First-principles data

r²SCAN run on Y2ZnSe4 (P63mc) finished: shear modulus = 26 GPa, Young's modulus = 67 GPa
r2SCAN+rVV10 run on NaLi2Ba3Lu2YO9 (C2221) finished: shear modulus = 52 GPa, Young's modulus = 133 GPa
r²SCAN run on K4Li3Tl2Ga3F18 (P-3m1) finished: shear modulus = 25 GPa, Young's modulus = 65 GPa
r²SCAN run on hexagonal Sr2CaSbBO3 (P63/m) finished: shear modulus = 36 GPa, Young's modulus = 89 GPa
r²SCAN run on monoclinic NiPtSi2 (P21/m) finished: shear modulus = 86 GPa, Young's modulus = 224 GPa
r²SCAN run on Hf2ZnGe3Se (P4/nmm) finished: shear modulus = 74 GPa, Young's modulus = 183 GPa
r2SCAN+rVV10 run on triclinic TlBi15O8F32 (P1) finished: shear modulus = 32 GPa, Young's modulus = 83 GPa
r2SCAN+rVV10 run on Ac3Sc2AsS6 (Cmc21) finished: shear modulus = 22 GPa, Young's modulus = 59 GPa